First-principles data

(101)-oriented alpha-cristobalite SiO₂ with a silanol number of 4.9 OH/nm2 (all single silanols), reaction O-SiH2I* + N2O → O-SiHI(OH)* + N2 (oxidant's insertion; following O-H* + SiH2I2 → O-SiH2I* + HI; the grafted Si is bonded to one O of the surface), in-plane supercell area of 1.63 nm² by transition-state theory on HSE06-D3(BJ)//r²SCAN+rVV10 (remark: not checked against measurements) → lg(k/s⁻¹) for passage over the barrier from the adsorbed state at 300 °C -4.8, lg(k/s⁻¹) for passage over the barrier from the adsorbed state at 400 °C -2.2